Simulation summary

bare Ir(111), C atom (bonded to H and 2 C, and to 2 Ir of the surface) of intact adsorbed (1,3-cyclohexadiene)(methylcyclopentadienyl)iridium, coverage 0.98 per nm² by PBEsol ΔSCF on r2SCAN+rVV10 geometries (remark: not checked against measurements; partly dissociated, with a bond stretched by over 18%) → core-level C 1s binding-energy shift (relative to C bonded to H, 2 C and Ir in gaseous Ir(MeCp)(chd), 1.42, 1.43 and 2.27 Å from its heavy neighbours, after adding the adsorbate-free surface's work function) 0.40 eV
low-cristobalite SiO2 (101) facet terminated by single silanols at 4.9/nm², C atom (in C2H7Si; bonded to 3 H and Si; one of 2 alike) of the adsorbed product of the step O-SiMe2(NMe2)* → O-SiHMe2* + MeN=CH2 (earlier: SiMe2(NMe2)2 binds at O-H and loses NMe2 as HNMe2), coverage 0.61 per nm² by HSE06 ΔSCF on r2SCAN+rVV10 geometries (remark: not checked against measurements; the product may have lower forms) → ΔBE(C 1s) relative to C bonded to 3 H and 1 Si in Me2Si(NMe2)2(g) 0.31 eV
bare Cu(111), C atom (in CH3; bonded to 3 H, and to 3 Cu of the surface; one of 2 alike) of reacted InMe3 (split into CH3In (on Cu) and 2 × CH3 (on Cu)), coverage 1.14 per nm² by r2SCAN ΔSCF on r2SCAN+rVV10 geometries (remark: not checked against measurements; other products may be lower) → chemical shift ΔEb of the C 1s core level, vacuum-referenced by adding the adsorbate-free surface's work function, relative to C bound to 3 H and In in an isolated In(CH3)3 molecule -0.77 eV, initial-state part of the C 1s shift (relative to C bonded to 3 H and In in gaseous InMe3, after adding the adsorbate-free surface's work function) 1.98 eV, final-state (screening) part of the C 1s shift (relative to C bonded to 3 H and In in gaseous InMe3, after adding the adsorbate-free surface's work function) -2.75 eV
(-111)-oriented monoclinic HfO2 after surface hydroxylation (2.3 × 10¹⁴ terminal and 2.3 × 10¹⁴ bridging OH groups/cm²), C atom (in C6H16HfN2; bonded to 3 H and N; C-N 1.47 Å) of the adsorbed product of the step O-H* + O-Hf(NEtMe)3* → (O)2Hf(NEtMe)2* + HNEtMe (earlier: Hf(NEtMe)4 binds at O-H and loses NEtMe as HNEtMe), coverage 0.76 per nm² by HSE06 ΔSCF on r2SCAN+rVV10 geometries (remark: not checked against measurements; the product may have lower forms) → EB(C 1s) − EB(C 1s of C bonded to 3 H and one N in gaseous TEMAH) -0.94 eV